According to DFT (PBEsol), MnPd4Cu3 (P4/mmm, tetragonal) (remark: not the ground state) has a DOS within ~0.4 eV of E_F of 0.498 states/eV per atom, a spin polarization around the Fermi energy of 13.28 % and a maximum spin magnetic moment on a single atom of 3.873 Bohr magnetons.
According to DFT (r2SCAN), a neutral Ti vacancy in Ti2TaB6 (P-31m) (54-atom cell) has a DOS within ~0.4 eV of E_F of 0.175 states/eV per atom.
At the DFT (PBEsol) level, Si substituting for Pt (site 2 of 2) in D024 TiPt3 (P63/mmc) (1 in 24) shows a DOS within ~0.4 eV of E_F of 0.635 states/eV per atom.
According to OFR2, a neutral Sb vacancy in MnSnSb2O8 (Cmmm) (24-atom cell) (remark: not the ground state) has a DOS within ~0.4 eV of E_F of 0.273 states/eV per atom, a spin polarization around the Fermi energy of 65.09 %, a total spin magnetic moment of the cell of 5 Bohr magnetons and a maximum spin magnetic moment on a single atom of 2.601 Bohr magnetons.
At the revTPSS level, arsenic replacing chromium (As_Cr) in A15 Cr3Si (1 in 24) shows a DOS within ~0.4 eV of E_F of 0.726 states/eV per atom.
At the BEEF-vdW level, tin replacing aluminum (Sn_Al) (9-fold site) in PdAl5 (I4/mcm, tetragonal) (1 in 40) shows a DOS within ~0.4 eV of E_F of 0.278 states/eV per atom.
At the hybrid DFT (HSE06) level, V15Co (Cmmm, orthorhombic) shows a DOS within ~0.4 eV of E_F of 1.082 states/eV per atom.
At the r2SCAN+SOC level, iodine replacing tellurium (I_Te) in ZrInTe (P4/nmm, tetragonal) (1 in 8) shows a DOS within ~0.4 eV of E_F of 0.461 states/eV per atom.
According to DFT (PBEsol), BaInAuGe2 (I4mm, tetragonal) has a DOS within ~0.4 eV of E_F of 0.357 states/eV per atom.
According to SG4, a neutral Ru-on-Mo antisite (site 2 of 2) in NbMo2RuN4 (P3m1) (32-atom cell) has a DOS within ~0.4 eV of E_F of 0.541 states/eV per atom.
According to hybrid DFT (HSE06), a neutral bismuth-site vacancy (V_Bi) in CoCuSnBi (P3m1, trigonal) (36-atom cell) has a DOS within ~0.4 eV of E_F of 0.450 states/eV per atom.
At the DFT (PBEsol) level, IrNi2 (I4/mmm) shows a DOS within ~0.4 eV of E_F of 1.686 states/eV per atom, a Hill shear modulus of 126.3 GPa, a VRH-averaged elastic modulus E of 328.4 GPa, a second-order elastic constant C11 of 457.2 GPa, a second-order elastic constant C12 of 177.3 GPa and a second-order elastic constant C13 of 225.4 GPa.
At the PBEsol+SOC level, Ir2CoNiAl4 (P4/mmm, tetragonal) shows a DOS within ~0.4 eV of E_F of 0.418 states/eV per atom, a maximum spin magnetic moment on a single atom of 0.306 Bohr magnetons and a largest magnitude of the atomic orbital moment μ_L of 0.006 Bohr magnetons.
According to TM, niobium replacing hafnium (Nb_Hf) (10-fold site) in Hf3In4 (P4/mbm, tetragonal) (1 in 12) has a DOS within ~0.4 eV of E_F of 0.725 states/eV per atom.
At the r2SCAN+rVV10 level, PdNi2Sn (P4/mmm, tetragonal) shows a DOS within ~0.4 eV of E_F of 0.702 states/eV per atom.
According to optB88-vdW, Sc substituting for Ba (10-fold site) in BaIrO3 (C2/c) (1 in 6) has a DOS within ~0.4 eV of E_F of 0.571 states/eV per atom.
According to MS-PBEl, Ti2Ni3PdSi2Ge2 (C2, monoclinic) has a DOS within ~0.4 eV of E_F of 0.659 states/eV per atom.
According to DFT (r2SCAN), lead replacing gallium (Pb_Ga) in LaGa3 (P63/mmc, hexagonal) (1 in 18) has a DOS within ~0.4 eV of E_F of 0.284 states/eV per atom.
According to HISS, a neutral Te-on-Mo antisite (site 3 of 3) in TaMo3Se4Te4 (Cm) (24-atom cell) has a DOS within ~0.4 eV of E_F of 0.152 states/eV per atom.
At the MN15-L level, TaPt14Cu (P4/mmm, tetragonal) shows a DOS within ~0.4 eV of E_F of 0.955 states/eV per atom.
According to DFT (r2SCAN), Mn substituting for Ti in TiRu3RhAl3 (P4mm) (1 in 4) (remark: doubtful) has a DOS within ~0.4 eV of E_F of 0.565 states/eV per atom, a total spin magnetic moment of the cell of 3.409 Bohr magnetons and a maximum spin magnetic moment on a single atom of 3.707 Bohr magnetons.
At the DFT (PBEsol) level, Ti2VPd (Ama2, orthorhombic) shows a DOS within ~0.4 eV of E_F of 1.061 states/eV per atom.
According to DFT (r2SCAN), tantalum replacing germanium (Ta_Ge) in Sc5Ge3 (P63/mcm, hexagonal) (1 in 12) has a DOS within ~0.4 eV of E_F of 0.649 states/eV per atom.
According to hybrid DFT (HSE06), a neutral zirconium-site vacancy (V_Zr) (3-fold site) in Zr3InN2 (P63/mmc, hexagonal) (36-atom cell) has a DOS within ~0.4 eV of E_F of 0.323 states/eV per atom.